Compound  Theory  Remark  Segregation energy from its most stable site in bulk W (negative if bound) [eV]
Si diffusion along the bcc-W Σ13 (431)[-111] symmetrical tilt grain boundary  RPBE  the same calculation in r2SCAN missed its lab check  -1.08